{"compound": "ordered In0.6Ga0.4P (100)", "space_group": "No. 119", "system": "t_film = 6.0 Å", "method": "sX-LDA", "conduction band minimum below the vacuum level [eV]": 4.82}
{"compound": "YBr3", "system": "sheet", "method": "r2SCAN", "conduction band minimum below the vacuum level [eV]": 3.26}
{"compound": "Ga3NAsSb (010)", "space_group": "No. 8", "system": "t_film = 5.7 Å", "method": "r2SCAN+SOC", "conduction band minimum below the vacuum level [eV]": 4.37}
{"compound": "MnPt3O8", "system": "chromium substituting for platinum (Cr_{Pt}) in a sheet, 1/9 substitution", "method": "LDA+U", "conduction band minimum below the vacuum level [eV]": 7.34}
{"compound": "ScInZnSe3 (010)", "space_group": "No. 11", "system": "t_film = 7.8 Å", "method": "r2SCAN", "conduction band minimum below the vacuum level [eV]": 3.48}
{"compound": "CsKAgSb (110)", "space_group": "No. 40", "system": "t_film = 10.2 Å", "method": "r2SCAN", "conduction band minimum below the vacuum level [eV]": 1.25}
{"compound": "HgZnTe2", "space_group": "Pna21", "system": "(100) surface, 11.5 Å film", "method": "r2SCAN", "conduction band minimum below the vacuum level [eV]": 4.02}
{"compound": "In2Te5", "space_group": "No. 12", "system": "sheet, 2L", "method": "rVV10", "conduction band minimum below the vacuum level [eV]": 4.31}
{"compound": "Ca2LaTaO6 (010)", "space_group": "No. 12", "system": "t_film = 5.9 Å", "method": "HISS", "conduction band minimum below the vacuum level [eV]": 2.02}
{"compound": "Cs5CuBi2 (11-20)", "space_group": "No. 166", "system": "t_film = 9.7 Å", "method": "PBEsol", "conduction band minimum below the vacuum level [eV]": 2.22}
{"compound": "NbVO5 (010)", "space_group": "No. 11", "system": "t_film = 5.5 Å", "method": "r2SCAN", "conduction band minimum below the vacuum level [eV]": 4.94}
{"compound": "BiIn3S6 (010)", "space_group": "No. 11", "system": "t_film = 5.8 Å", "method": "PBEsol", "conduction band minimum below the vacuum level [eV]": 4.89}
{"compound": "RbSrSb", "space_group": "P4/nmm", "system": "(100) surface, 8.4 Å film", "method": "LDA", "conduction band minimum below the vacuum level [eV]": 2.96}
{"compound": "SrCa2O3", "space_group": "P-3m1", "system": "(10-10) surface, 9.0 Å film", "method": "LDA", "conduction band minimum below the vacuum level [eV]": 2.00}
{"compound": "BaZnOS (11-20)", "space_group": "No. 156", "system": "t_film = 6.0 Å", "method": "HSE12", "conduction band minimum below the vacuum level [eV]": 1.52}
{"compound": "TiS2", "space_group": "No. 186", "system": "sheet, 5L", "method": "optPBE-vdW", "remark": "doubtful: the smearing may have much effect on the result", "conduction band minimum below the vacuum level [eV]": 5.97}
{"compound": "Ti2Se3 (10-11)", "space_group": "No. 167", "system": "t_film = 10.3 Å", "method": "HSE06", "conduction band minimum below the vacuum level [eV]": 4.81}
{"compound": "Hf2ZrS2Se4", "system": "neutral vacant hafnium site (Va_{Hf}) in a sheet, supercell of 27 atoms", "method": "PBEsol", "remark": "doubtful: the cell, or its vacuum, may be too small for this result", "conduction band minimum below the vacuum level [eV]": 5.80}
{"compound": "Li4BaBi2", "space_group": "R-3m", "system": "(11-20) surface, 12.1 Å film", "method": "HSE06", "conduction band minimum below the vacuum level [eV]": 2.95}
{"compound": "MgH2OCl2 (001)", "space_group": "No. 62", "system": "t_film = 11.3 Å", "method": "HSE12", "conduction band minimum below the vacuum level [eV]": 2.42}
{"compound": "SrThBr6", "space_group": "No. 51", "system": "sheet, number of layers: 1", "method": "rev-vdW-DF2", "conduction band minimum below the vacuum level [eV]": 4.31}
{"compound": "corundum-type Ti2O3 (11-20)", "system": "t_film = 10.1 Å", "method": "r2SCAN", "conduction band minimum below the vacuum level [eV]": 3.74}
{"compound": "CuBiS2", "space_group": "R-3m", "system": "(11-20) surface, 8.3 Å film", "method": "r2SCAN+D4", "conduction band minimum below the vacuum level [eV]": 3.41}
{"compound": "In4GaAs3Sb2 (11-20)", "space_group": "No. 160", "system": "t_film = 4.4 Å", "method": "HSE12+SOC", "conduction band minimum below the vacuum level [eV]": 3.37}
{"compound": "WTe2", "space_group": "P-6m2", "system": "sheet, 2 layers", "method": "HSE06", "conduction band minimum below the vacuum level [eV]": 3.51}
{"compound": "antifluorite Li2S", "space_group": "Fm-3m", "system": "(110) surface, 16.0 Å film", "method": "vdW-DF", "conduction band minimum below the vacuum level [eV]": 1.71}
{"compound": "SrIrCoO6 (11-20)", "space_group": "No. 149", "system": "t_film = 7.6 Å", "method": "PBEsol", "remark": "doubtful", "conduction band minimum below the vacuum level [eV]": 5.66}
{"compound": "In2O3", "space_group": "R-3", "system": "(11-20) surface, 8.3 Å film", "method": "LDA", "conduction band minimum below the vacuum level [eV]": 5.89, "experimental value": "In2O3 (Ia-3): electron affinity = 4.5 eV"}
{"compound": "KMnCl3", "space_group": "P4/mbm", "system": "(100) surface, 3.4 Å film", "method": "BEEF-vdW", "remark": "not the ground state", "conduction band minimum below the vacuum level [eV]": 4.30}
{"compound": "In3Ga2AsSb4 (010)", "space_group": "No. 8", "system": "t_film = 8.9 Å", "method": "PBEsol", "conduction band minimum below the vacuum level [eV]": 3.97}
{"compound": "Zn3S2Se", "space_group": "P3m1", "system": "(11-20) surface, 3.9 Å film", "method": "HSE06@PBE", "conduction band minimum below the vacuum level [eV]": 2.97}
{"compound": "Li2SeI6", "space_group": "No. 148", "system": "sheet, number of layers: 1", "method": "r2SCAN+D3(BJ)", "conduction band minimum below the vacuum level [eV]": 4.65}